Computed values

crystal  space group  case  functional  remark  result
Sc$_2$V$_2$IrCu  P4/mmm, tetragonal  -  SevenNet-l3i5 (machine-learned potential)  without LO-TO splitting  highest zone-center phonon 271 cm-1
PbBrI  F-43m, cubic  at 4 GPa  DFT (PBEsol)  -  calculated smallest direct gap 2.461 eV